PBE0-D3(BJ)/SMD//B3LYP-D4 gives NH3-mediated Si–O bond hydrolysis in Si(OSiH3)3–OH (SiO2 cluster model) in water (3 additional explicit H₂O, etchant at 1 mol L⁻¹, associative reaction path) (remark: this method missed its lab check; a structure keeps a stray imaginary mode) a Gibbs energy of the third intermediate relative to the separated reactants (adduct, 25 °C) of 51.8 kJ/mol.
ωB97M-V/SMD//B3LYP-D4 predicts that the aqueous cleavage of the Si-N bond of Si(NHSiH3)F2-NHSiH3 (a cluster model of silicon nitride) by H2F3⁻ (3 further explicit waters, etchant at 1 mol/L, associative path) (remark: this method missed its lab check) has a Gibbs energy of the third intermediate relative to the separated reactants (adduct, 25 °C) of -32.6 kJ/mol, a Gibbs energy of the fourth intermediate relative to the separated reactants (adduct, 25 °C) of -87.7 kJ/mol and a Gibbs energy of the product complex relative to the separated reactants (25 °C) of -112.3 kJ/mol.
r2SCAN-D4/SMD//B3LYP-D4 gives the aqueous reaction SiF3-NHSi(NH2)3 + HF + H3O⁺ (Si–N cleavage, silicon nitride cluster model) (1 M pre-complexed etchant, +3 explicit H2O, associative route) (remark: this method missed its lab check) a Gibbs energy of the third intermediate relative to the separated reactants (adduct, 25 °C) of -89.6 kJ/mol, a Gibbs energy of the fourth intermediate relative to the separated reactants (adduct, 25 °C) of -84.6 kJ/mol, a Gibbs energy of the fifth transition state relative to the separated reactants (Si-N breaks, 25 °C) of -70.7 kJ/mol and a Gibbs energy of the product complex relative to the separated reactants (25 °C) of -101.8 kJ/mol.
LC-ωPBE-D3(BJ)/SMD//B3LYP-D4 gives aqueous-phase HO2⁻ oxidation of the Si-H bond, with SiH(NH2)2-H as a cluster model of hydrogen-rich nitride or polysilazane (3 more waters included explicitly, 1 mol dm⁻³ etchant, oxidation proceeds stepwise) (remark: this method missed its lab check) a Gibbs energy of the third intermediate relative to the separated reactants (adduct, 25 °C) of -17.1 kJ/mol, a Gibbs energy of the fourth transition state relative to the separated reactants (H-O forms, Si-H breaks, O-O breaks and H transfer, 25 °C) of 76.9 kJ/mol and a Gibbs energy of the product complex relative to the separated reactants (25 °C) of -436.3 kJ/mol.
ωB97M-V/C-PCM//B3LYP-D4 predicts that the wet-etch step in which aqueous HF2⁻ breaks the Si-N bond of the SiCN cluster model SiF3-N(CH3)SiH3 (3 additional explicit H₂O, etchant at 1 mol L⁻¹, associative reaction path) (remark: this method missed its lab check) has a Gibbs energy of the third intermediate relative to the separated reactants (adduct, 25 °C) of -59.0 kJ/mol, a Gibbs energy of the fourth transition state relative to the separated reactants (Si-N breaks and H transfer, 25 °C) of -32.5 kJ/mol and a Gibbs energy of the product complex relative to the separated reactants (25 °C) of -59.5 kJ/mol.